First-principles data

When a Ti2FeS4(001) slab (C2/m, #12) (10.0-Å-thick slab) is calculated with DFT-PBEsol (remark: doubtful), the workfunction is 5.01 eV.
When the (11-20) surface of Mg2AsI (R3m) (6.6 Å film) is calculated with DFT-PBEsol, the average nearest-neighbour interatomic distance is 2.581 Å, the film thickness measured between the outermost atomic centers is 4.918 Å and the shortest interatomic distance d_min is 2.457 Å.